First-principles data

Q: What does HSE06 hybrid DFT give for Pd3Cu2Ge (Cmmm, #65) (-1% axial strain in the [010] direction)?
A: The average DOS within approximately ±0.2 eV of the Fermi level is 0.204 states/eV per atom, the strain energy is 0.516 meV per atom and the axial stress under uniaxial loading (tensile positive) is -1.134 GPa.

Task: estimate the DFT (PBEsol) result for BaSrCdP2 (Cmc21).
Answer: volume per atom 27.5 Å³/atom

Task: estimate the DFT (PBEsol) result for Nb4Co3Ir (I4/mmm) (-1.5% uniaxial strain along [110]) (remark: without LO-TO splitting).
Answer: highest optical phonon frequency at Γ 279 cm-1

Q: What does HSE06 hybrid DFT give for ordered MgS0.2Te0.8 (R3m, #160)?
A: The volume per atom is 31.4 Å³/atom.

Task: estimate the HSE06 hybrid DFT result for Hf2BC (Amm2, #38).
Answer: frequency of the lowest Γ-point optical mode (negative values denote imaginary frequencies) 155.7 cm-1

Q: What does SOGGA give for CsLiPdF6 (P312)?
A: The volume per atom is 17.3 Å³/atom.

Q: What does PET-OMat-S (machine-learned potential) give for YScC (P2/m, #10) (+1.6% axial strain in the [010] direction)?
A: The volume per atom is 20.6 Å³/atom.

Task: estimate the r2SCAN meta-GGA result for Sc2In2YN5 (R-3m, #166).
Answer: frequency of the lowest Γ-point optical mode (negative values denote imaginary frequencies) 82.76 cm-1, mean κ_lat (T = 300 K) 9.158 W/(m K), basal-plane (⊥ c) lattice thermal conductivity at T = 300 K 10.13 W/(m K), κL,c(300 K) 7.205 W/(m K) and average lattice thermal conductivity of the isotopically pure crystal at 300 K 9.164 W/(m K)